Simulation summary

Ba2Nb2O7 (space group C2/m), at 8 GPa by DFT (LDA) -> volume 14.0 Å³/atom
ScInN2 (space group Pmmn), at 6 GPa by DFT (r2SCAN) -> volume 11.7 Å³/atom
CsRbScInO4 (space group P2/m) by r2SCAN+D3(BJ) -> ε_s 17.4
Sr4H3F5 (space group P-43m) by DFT-PBEsol -> birefringence Δn (n_e − n_o) 0.000
B19 MoRh by hybrid DFT (HSE06) -> frequency of the lowest Γ-point optical mode (negative values denote imaginary frequencies) -89.82 1/cm
Mg5HgO6 (space group C2/m) by DFT (r2SCAN) -> formation energy per atom -2.43 eV atom⁻¹
AgGaSe2O8 (space group C2/m), on the lattice of AgInSe2O8 by DFT (r2SCAN) -> mean distance to the closest neighbouring atom 1.737 Å, average Ga-site bond length (6 nearest neighbors) 2.006 Å
Hf4ZrS9Te (space group P3m1), +1.5% uniaxial strain along [11-20] by r2SCAN+D3(BJ) -> volume 23.4 Å³/atom
MgZnS2 (space group P3m1), at 8 GPa by DFT (r2SCAN) -> cell parameter a 3.780 Å, lattice constant c 6.189 Å, density 3.335 g/cm3, mean distance to the closest neighbouring atom 2.293 Å, minimum first-shell distance around Zn 2.270 Å, longest Zn bond length in the first coordination shell 2.298 Å
Rh5InAl4 (space group P4/mmm) by r2SCAN+SOC -> DOS near E_F (about ±0.2 eV) 0.263 states/eV per atom
KICl2 (space group P6_3/mmc) by DFT (r2SCAN) -> formation energy per atom -1.29 eV atom⁻¹
MgHgZn2Te4 (space group I-42m) by DFT-PBEsol -> K_0 44 GPa
BaIn2 (space group Imma) by rev-vdW-DF2 -> DOS near E_F (about ±0.2 eV) 0.229 states/eV per atom
BiSbNb2O8 (space group P-1) by N12 -> CBM effective mass 1.73 m0
Pb3O4 (space group P2_1/c) by r2SCAN+rVV10 -> highest Γ-point phonon frequency of the simulation cell 617.2 1/cm
SrYPtGa (space group Amm2) by PET-OMAD-S (machine-learned potential) -> Hill-averaged shear modulus G_H 21.00 GPa, aggregate Young's modulus Y (VRH) 55.09 GPa, Poisson's ratio from the Hill-averaged bulk and shear moduli 0.312, longitudinal acoustic velocity (polycrystalline average) 3.252 km s⁻¹, polycrystalline shear wave velocity 1.700 km s⁻¹, elastic Debye temperature θ_D 193.1 K
Hf2PtH2 (space group I4/mmm) by r2SCAN+SOC -> DOS near E_F (about ±0.2 eV) 0.615 states/eV per atom
Zn8Al (space group I4/mmm) by HSE03 -> volume 15.5 Å³/atom
Sb2S2Se (space group R3m) by r2SCAN+rVV10 -> reciprocal of the direction-averaged inverse hole effective mass 0.609 m0
V3N (space group P6_322), on the lattice of Co3N by PBEsol+DMFT -> largest persistent d-electron local moment in the paramagnet 0.168 μ_B, maximum equal-time d-shell moment 1.791 μ_B, mass enhancement m*/m 1.237
LiLaTe2 (space group P3m1) by hybrid DFT (HSE06) -> formation energy per atom -1.58 eV atom⁻¹
SrNiSi2 (space group R3m) by DFT-PBEsol -> formation energy per atom -0.54 eV atom⁻¹
Li2MgHgAs2 (space group P-4m2) by SCAN (remark: doubtful: it includes the strain energy of another functional's geometry) -> formation energy per atom -0.61 eV atom⁻¹
CaBiAsO6 (space group P312), -1% biaxial strain in the (11-20) plane by RS-DDH -> theoretical smallest direct gap 4.199 eV